[r2SCAN+U and HSE06] tetragonal Sr2FeSbO6 (I4/m) (remark: has imaginary modes): static permittivity = 22
[r²SCAN] triclinic Sr4Zr4O11 (P1): static permittivity = 47